formula  case  functional  remark  Bader charge of the reacting Si atom at the transition state [e]
OH-terminated α-cristobalite SiO₂(101) with 4.9 OH nm⁻² as single silanols  reaction O-H* + SiMe(OMe)3 + H2O → O-SiMe(OMe)2* + MeOH + H2O (first ligand exchange), calculated in a cell of 1.63 square nanometers  r2SCAN+rVV10  charges from the smooth valence density  3.11